* orthorhombic ordered In0.5Ga0.5S0.5Te0.5 (space group Ima2), P = 4.5 GPa: TASK hole mass (harmonic mean over directions) 0.204 m_e
* monoclinic RhTeCl (space group C2/m), +2.4% [001]/[010] shear strain: r²SCAN+D3(BJ) hole mass (harmonic mean over directions) 1.212 m_e, energy relative to the unstrained cell 1.324 meV/atom, shear stress 0.759 GPa
* KNbO3 (space group Pm-3m), at 8 GPa: WC (remark: doubtful) hole mass (harmonic mean over directions) 1.415 m_e
* InGaAl4Se6 (space group Cm): r²SCAN+rVV10 hole mass (harmonic mean over directions) 1.363 m_e
* LaYScAlO6 (space group R3), -1% uniaxial strain along [11-20]: DFT-PBEsol (remark: doubtful) hole mass (harmonic mean over directions) 1.797 m_e
* Sr10N4SeS3 (space group P1), -1% biaxial strain in the (010) plane: DFT-r2SCAN hole mass (harmonic mean over directions) 2.008 m_e, energy relative to the unstrained cell 1.729 meV/atom, mean in-plane stress, positive in tension -1.097 GPa
* monoclinic TiPtO4 (space group C2/m): r²SCAN+D3(BJ) hole mass (harmonic mean over directions) 1.750 m_e, median energy of the optical transitions 5.772 eV, energy relative to the Imm2 structure 175.0 meV/atom
* monoclinic C6H10S2 (space group P21/c), (001) biaxial strain, ε = +1.5%: rVV10 hole mass (harmonic mean over directions) 1.490 m_e, energy relative to the unstrained cell 0.224 meV/atom, mean in-plane stress, positive in tension 0.248 GPa
* orthorhombic SiH3Cl (space group Cmc21): DFT (LDA) (remark: doubtful) hole mass (harmonic mean over directions) 1.719 m_e
* rhombohedral Li5HF4 (space group R-3m), (0001) biaxial strain, ε = +1.5%: mBJ hole mass (harmonic mean over directions) 2.916 m_e
* trigonal Al3PAsSb (space group P3m1): rev-vdW-DF2 hole mass (harmonic mean over directions) 0.247 m_e
* wurtzite-stannite MgCu2SiS4, (001) biaxial strain, ε = -0.5%: DFT-r2SCAN hole mass (harmonic mean over directions) 0.917 m_e
* Sc2In2GaN5 (space group R-3m): r²SCAN+rVV10 (remark: doubtful) hole mass (harmonic mean over directions) 0.667 m_e
* NaBaTeF (space group P4/nmm): DFT-PBEsol (remark: doubtful) hole mass (harmonic mean over directions) 0.690 m_e
* Xe (space group Im-3m), +3.6% shear strain between [001] and [110]: r²SCAN+D3(BJ) (remark: doubtful) hole mass (harmonic mean over directions) 1.567 m_e
* orthorhombic BaAlCuS3 (space group Cmcm): EV93 (remark: doubtful) hole mass (harmonic mean over directions) 1.137 m_e
* monoclinic S (space group C2/c), (100) biaxial strain, ε = -0.75%: rev-vdW-DF2 hole mass (harmonic mean over directions) 1.990 m_e, energy relative to the unstrained cell 0.190 meV/atom, mean in-plane stress, positive in tension -0.109 GPa
* monoclinic XeC2O4F2 (space group C2/m), (100) biaxial strain, ε = -4.5%: r²SCAN+D3(BJ) (remark: doubtful) hole mass (harmonic mean over directions) 4.040 m_e
* K2AgBr7 (space group I4/mmm): MS1 hole mass (harmonic mean over directions) 0.585 m_e
* tetragonal Au2AlBSe4 (space group I-4): PBEsol+D3 (remark: doubtful) hole mass (harmonic mean over directions) 0.181 m_e
* triclinic WOBr2I2 (space group P1): r²SCAN+rVV10 (remark: doubtful) hole mass (harmonic mean over directions) 1.252 m_e
* tetragonal WO3 (space group P4/ncc), +1.2% axial strain in the [100] direction: DFT-PBEsol (remark: doubtful) hole mass (harmonic mean over directions) 1.661 m_e
* hexagonal NaNbSe2 (space group P-6m2): DFT-PBEsol hole mass (harmonic mean over directions) 0.749 m_e
* BaCaMg4As4 (space group Cmme): r²SCAN+D3(BJ) (remark: doubtful) hole mass (harmonic mean over directions) 0.431 m_e
* tetragonal ordered In0.8Al0.2P0.8As0.2 (space group I-4m2): DFT-r2SCAN hole mass (harmonic mean over directions) 0.200 m_e
* chalcopyrite CuAlSe2, (100) biaxial strain, ε = +3%: DFT-r2SCAN hole mass (harmonic mean over directions) 0.472 m_e, energy relative to the unstrained cell 10.07 meV/atom, mean in-plane stress, positive in tension 2.477 GPa
* orthorhombic ordered Li4Sn0.5Ge0.5O4 (space group Amm2): DFT-PBEsol hole mass (harmonic mean over directions) 1.498 m_e, median energy of the optical transitions 9.077 eV
* pyrite-type SnO2 (space group Pa-3): DFT-r2SCAN hole mass (harmonic mean over directions) 2.192 m_e
* Cd5HgS3Te3 (space group Cm), -1.6% biaxial strain in the (001) plane: HLE17 (remark: doubtful) hole mass (harmonic mean over directions) 0.352 m_e
* C2H2N4O12 (space group P21/c), +1.2% biaxial strain in the (010) plane: r²SCAN+D3(BJ) (remark: doubtful) hole mass (harmonic mean over directions) 4.492 m_e
* orthorhombic CuGaSe2 (space group Ibam): DFT (LDA) hole mass (harmonic mean over directions) 0.341 m_e [experiment: CuGaSe2 (I-42d): hole mass = 1.2 m_e]
* rhombohedral Li7TaO6 (space group R3): r²SCAN-L hole mass (harmonic mean over directions) 1.261 m_e